DFT results

- Cd3ZnSe2Te2 (space group Cm), -2% uniaxial strain along [001]: Stillinger-Weber (force field) atomic volume 29.0 Å^3/atom
- rhombohedral KNCO (space group No. 160): SCAN (remark: doubtful) direction-averaged hole mass mh (harmonic mean) 2.662 m0